Simulation summary

With DFT (r2SCAN), we obtain for tetragonal Al₂MgSnZn (#107) a N(E) within ~0.2 eV of E_F of 0.328 states/eV per atom.

Calculations on Cu2CdSiS4 (Pmn21) (at 5 GPa) with hybrid DFT (HSE06) yield a longest Cd bond length in the first coordination shell of 2.517 Å and a volumetric strain of -5.768 %.

Calculations on hexagonal CaO₃Pd (#186) (lattice fixed to that of CaNiO₃) with r2SCAN+rVV10 (remark: doubtful) yield a hole conductivity effective mass (directional harmonic mean) of 2.140 m_e.

With SOGGA, we obtain for trigonal CoCu₅In₄ (#156) a net magnetic moment μ of 0.1 μB per atom.

With MACE-MPA-0 (machine-learned potential), we obtain for rhombohedral ordered In₀.₆Ga₀.₄P (#166) a formation energy per atom of 0.0 eV per atom.

With DFT (r2SCAN), we obtain for rhombohedral CoTa₂W (#166) a crystal density of 15.77 g/cm3, a mean NN distance of 2.669 Å, a unit-cell edge length a of 2.893 Å, a cell length c of 26.35 Å and a mean Ta-site bond distance (CN = 12) of 2.827 Å.

With MS-B86bl, we obtain for Mn3CuAl4 (Pmmm) (+1.2% biaxial strain in the (001) plane) a net magnetic moment μ of 0.9 μB per atom.

With HSE06+D3, we obtain for cinnabar (HgS) (#154) (at a pressure of 0.5 GPa) a volumetric strain of -3.213 %.